Computed values

Q: What does transition-state theory on rev-vdW-DF2//r2SCAN+rVV10 give for the reaction [C5H4N]* + Mo(CO)6 → [C5H4N]Mo(CO)5* + CO at a full inhibitor layer of pyridine (bound by pyridine → C5H4N* + ½ H2; 4.5 per nm²) on clean TiN(100) (supercell area 1.78 nm², p_gas = 10 Pa) (remark: not checked against measurements; from a constrained structure, not a true saddle; its electronic state is in doubt; the final products' energy is unknown; with estimated vibrations)?
A: The log10(net TOF / s⁻¹) at 150 °C, without competing reactions is -64.6, the log10(net TOF / s⁻¹) at 250 °C, without competing reactions is -52.6 and the log10(net TOF / s⁻¹) at 350 °C, without competing reactions is -44.4.

Q: What does transition-state theory on r2SCAN+rVV10 give for bis(acetylacetonato)dioxomolybdenum adsorbed on Cu2O(100) with 5.6 bridging OH per nm² (a model of copper's native oxide) (1.43 nm² cell, gas at 10 Pa) (remark: not checked against measurements; crowded by its periodic images)?
A: The log10 of the equilibrium site occupancy (fraction of sites) by the intact molecule at 250 °C, neglecting reactions is -1.1.

Task: estimate the transition-state theory on HSE06-D3(BJ)//r2SCAN+rVV10 result for the reaction MoCl5 → MoCl4* + Cl* at a full inhibitor layer of trimethoxy(propyl)silane (bound by Si(nPr)(OMe)3 + H* → SiC5H13O2* + CH4O; 2.5 per nm²) on amorphous HfO2 with 6.7 OH per nm² (1.19 nm² cell, gas at 10 Pa) (remark: not checked against measurements; from a constrained structure, not a true saddle; its electronic state is in doubt; one patch of a glass that a learned potential made; with estimated vibrations).
Answer: Arrhenius activation energy for reaction from the adsorbed state (400 °C) 0.98 eV and log10 of the first-order rate constant for reaction of the adsorbed species, in s⁻¹, at 400 °C 3.4

Task: estimate the transition-state theory on optB88-vdW//r2SCAN+rVV10 result for bis(cyclopentadienyl)dimethylhafnium adsorbed on a full inhibitor layer of pyridine (bound by pyridine → C5H4N* + ½ H2; 4.7 per nm²), less one molecule per cell, on bare Cu(111) surface (supercell area 1.48 nm², p_gas = 10 Pa) (remark: not checked against measurements; with estimated vibrations).
Answer: log10 of the equilibrium site occupancy (fraction of sites) by the intact molecule at 250 °C, neglecting reactions -6.2

Task: estimate the transition-state theory on rev-vdW-DF2//r2SCAN+rVV10 result for the reaction C8H17S* + H2O → OctSH + OH* at a full inhibitor layer of 1-octanethiol (bound by OctSH → C8H17S* + ½ H2; 6.1 per nm²) on bare W(110) surface (supercell area 1.48 nm², p_gas = 10 Pa) (remark: r2SCAN+rVV10 missed its lab check on layers' densities and losses; a higher saddle may lie on the way; other bonds change too).
Answer: log10(net TOF / s⁻¹) at 150 °C, without competing reactions -16.9, log10(net TOF / s⁻¹) at 250 °C, without competing reactions -12.0, log10(net TOF / s⁻¹) at 350 °C, without competing reactions -8.7 and log10(net TOF / s⁻¹) at 450 °C, without competing reactions -6.8

Task: estimate the r2SCAN+rVV10 result for the reaction Ru(tmm)(CO)3 → Ru(tmm)(CO)2* + CO (Ru(tmm)(CO)3 = tricarbonyl(trimethylenemethane)ruthenium) at a full inhibitor layer of octylphosphonic acid (bound by OctPO3H2 + OH* → PC8H18O3* + H2O; 4.1 per nm²) on amorphous SiO2 with 4.1 OH/nm² (surface cell area 1.45 nm²) (remark: not checked against measurements; from a constrained structure, not a true saddle; one patch of a glass that a learned potential made; the slab has a lower form).
Answer: TS energy relative to separated reactants 5.79 eV, ΔE‡ (from the adsorbed state) 6.37 eV and ΔETS = ETS(with inhibitor) − ETS(without inhibitor), best site on each surface 4.75 eV

Task: estimate the transition-state theory on optB88-vdW//r2SCAN+rVV10 result for the reaction C4H9S* + H2 → BuSH + H* at a full inhibitor layer of butanethiol (bound by BuSH + OH* → C4H9S* + H2O; 3.8 per nm²) on disordered RuO2 adlayer on Ru(0001) with surface OH coverage of 3.8 per nm² (model of native RuOx on Ru) (supercell area 1.57 nm², p_gas = 10 Pa) (remark: r2SCAN+rVV10 missed its lab check on layers' densities and losses; a structure isn't fully relaxed; its electronic state is in doubt; one patch of a glass that a learned potential made; other bonds change too; the loss may only thin the layer).
Answer: log10(net TOF / s⁻¹) at 150 °C, without competing reactions -14.4, log10(net TOF / s⁻¹) at 250 °C, without competing reactions -10.0, log10(net TOF / s⁻¹) at 350 °C, without competing reactions -7.0 and log10(net TOF / s⁻¹) at 450 °C, without competing reactions -4.9

Q: What does HSE06-D3(BJ)//r2SCAN+rVV10 give for the reaction MoOCl4 → MoOCl3* + Cl* (opening one of the surface's Si-Si bonds) on (110) face of silicon in which every outermost atom carries one hydrogen atom (surface cell area 1.25 nm²) (remark: r2SCAN+rVV10 missed its lab check on barriers; a higher saddle may lie on the way; a spin crossing wasn't calculated; an approximate top, which may be no true saddle; an electron probably moves on adsorption; its electronic state is in doubt)?
A: The ΔE‡ (from the adsorbed state) is 1.47 eV.

Q: What does transition-state theory on HSE06-D3(BJ)//r2SCAN+rVV10 give for the reaction O-H* + Si(nPr)(OMe)3 → O-Si(nPr)(OMe)2* + MeOH (Si(nPr)(OMe)3 = trimethoxy(propyl)silane) on amorphous WO3, OH coverage 4.1 nm⁻² (native WOx model) (supercell area 1.46 nm², p_gas = 10 Pa) (remark: r2SCAN+rVV10 missed its lab check on sticking probabilities; a higher saddle may lie on the way; an approximate top, which may be no true saddle; one patch of a glass that a learned potential made; with estimated vibrations)?
A: The Arrhenius activation energy for reaction from the adsorbed state (250 °C) is 0.72 eV, the log10 of the first-order rate constant for reaction of the adsorbed species, in s⁻¹, at 250 °C is 4.3, the log10(k_rev/s⁻¹) at 250 °C is 1.4 and the log10 of the reactive sticking coefficient at 250 °C is -4.9.

Q: What does transition-state theory on rev-vdW-DF2//r2SCAN+rVV10 give for the reaction C2H5S2* → C2H4 + HS* + S* at a full inhibitor layer of 1,2-ethanedithiol (bound by ethanedithiol → C2H5S2* + ½ H2; 3.2 per nm²) on bare Ru(0001) surface (surface cell area 1.57 nm²) (remark: r2SCAN+rVV10 missed its lab check on layers' densities and losses; faster ways of decomposing weren't searched; other bonds change too; the product can fall back, so it assumes a further step that takes 1 s; the products may lie far above their lowest places; with estimated vibrations)?
A: The log10(net TOF / s⁻¹) at 150 °C, without competing reactions is 12.2, the log10(net TOF / s⁻¹) at 250 °C, without competing reactions is 12.4, the log10(net TOF / s⁻¹) at 350 °C, without competing reactions is 12.1 and the log10(net TOF / s⁻¹) at 450 °C, without competing reactions is 10.6.

Task: estimate the rev-vdW-DF2//r2SCAN+rVV10 result for MoCl5 adsorbed on Si0.5Ge0.5(100) surface with each dimer's Si bearing OH and its Ge bearing H, on alternate sides of the dimer row (surface cell area 1.22 nm²) (remark: not checked against measurements; one random arrangement of the alloy).
Answer: molecular adsorption energy (negative if bound) -1.45 eV

Task: estimate the transition-state theory on HSE06-D3(BJ)//r2SCAN+rVV10 result for the reaction O-H* + MoCl5 → O-MoCl4* + HCl at a full inhibitor layer of bis(dimethylamino)dimethylsilane (bound by SiMe2(NMe2)2 + H* → SiC4H12N* + C2H7N; 2.0 per nm²), less one molecule per cell, on amorphous MoO3 with 4.1 OH/nm² (model of the native oxide on Mo) (supercell area 1.46 nm², p_gas = 10 Pa) (remark: not checked against measurements; from a constrained structure, not a true saddle; one patch of a glass that a learned potential made; the reference layer relaxed to a lower form; the top may be a constrained point on the way into the layer; with estimated vibrations).
Answer: log10(net TOF / s⁻¹) at 250 °C, without competing reactions 4.1, log10(net TOF / s⁻¹) at 400 °C, without competing reactions 4.1 and log10(net TOF / s⁻¹) at 550 °C, without competing reactions 4.0